Simulation summary

monoclinic La2LiO6V [P21/c] / DFT (r2SCAN) / enthalpy of formation -3.21 eV atom⁻¹
rhombohedral AlB2CoO6 (10-14) surface [R-3], NSP calculation / DFT (r2SCAN) / E_surf 1.19 J m⁻²
tetragonal GaGe2LiP4 [I-42m] / r2SCAN+rVV10 / magnetization M 0.00 Bohr magnetons per atom
orthorhombic AsClHgZn [Pna21], wavelength: 355, thickness: 2000, diameter: 80, bias: 5, gap: HSE06, bands: semilocal / HSE06, with r2SCAN's spin-orbit correction / calculated bandgap of the photodiode absorber 2.98 eV
half-Heusler AlGeLi (111) surface / DFT (r2SCAN) (remark: may be polar) / E_surf 0.98 J m⁻²
cubic Cs2Ni2O12W3 [P213] / DFT (r2SCAN) / bulk modulus 52 GPa
hexagonal Ge4Mo3N9 [P63/mmc] / DFT (r2SCAN) / minimum plasma energy over polarizations 0.00 eV / middle principal plasma frequency normalised by the highest 1 / solar-weighted absorptance of a planar surface 70 % / daylight transmittance at a film thickness of 200 nm 2 % / plasmonic FOM (−Re ε/Im ε) at 555 nm 0.00 / power reflection coefficient at 555 nm 33 %
cubic Al20Fe7Ga4 [Pm-3] / DFT-PBEsol / bulk modulus 131 GPa
hexagonal AlB4Ti [P6/mmm] / isotropic Eliashberg theory in r2SCAN / isotropic Eliashberg T_c (r2SCAN) 0.4 K
rhombohedral Ba3OSi [R-3c] / DFT (r2SCAN) / enthalpy of formation -1.40 eV atom⁻¹
orthorhombic P5Sc4Zr [Immm] / DFT (r2SCAN) / bulk modulus 111 GPa
pyrite-type MgTe2 [Pa-3] / HSEsol / enthalpy of formation -0.72 eV atom⁻¹